Calculated properties

ScCu2GaO4 (P-3m1) (-3% biaxial strain in the (0001) plane) was studied in GGA-PBE, where its perpendicular strain ε⊥ along the (0001) normal equals 1.430 %.
wurtzite SiC (-0.5% biaxial strain in the (0001) plane) was studied in GGA-PBE, where its perpendicular strain ε⊥ along the (0001) normal equals 0.092 %.
Within PBE+D3(BJ), SnZrNb2S8 (P3m1, no. 156) (+0.8% biaxial strain in the (0001) plane) is found to have a perpendicular strain ε⊥ along the (0001) normal of -0.369 %.
Within GGA-PBE, CaCd2As2 (P-3m1, no. 164) (-1.5% biaxial strain in the (0001) plane) is found to have a perpendicular strain ε⊥ along the (0001) normal of 1.041 %.
Within GGA-PBEsol, NbW4MoC6 (P-6m2) (-2% biaxial strain in the (0001) plane) is found to have a perpendicular strain ε⊥ along the (0001) normal of 0.788 %.
Within GGA-PBEsol, alpha-Si3N4 (P31c, no. 159) (+1% biaxial strain in the (0001) plane) is found to have a perpendicular strain ε⊥ along the (0001) normal of -0.557 %.
AsRuO3 (R3m) (-0.8% biaxial strain in the (0001) plane) was studied in DFT-LDA, where its perpendicular strain ε⊥ along the (0001) normal equals 1.340 %.
Within GGA-PBEsol, TaSi2C3 (P3m1) (-1% biaxial strain in the (0001) plane) is found to have a perpendicular strain ε⊥ along the (0001) normal of 0.463 %.
Within GGA-PBEsol, InGaN2 (P3m1, no. 156) (-2% biaxial strain in the (0001) plane) is found to have a perpendicular strain ε⊥ along the (0001) normal of 1.185 %.
Within GGA-PBE, W2N (P-31m, no. 162) (-2% biaxial strain in the (0001) plane) is found to have a perpendicular strain ε⊥ along the (0001) normal of 3.245 %.
Within GGA-PBE, AlInO3 (R-3c, no. 167) (-1% biaxial strain in the (0001) plane) is found to have a perpendicular strain ε⊥ along the (0001) normal of 0.602 %.
Within DFT-LDA, alpha-Ge3N4 (-0.5% biaxial strain in the (0001) plane) is found to have a perpendicular strain ε⊥ along the (0001) normal of 0.346 %.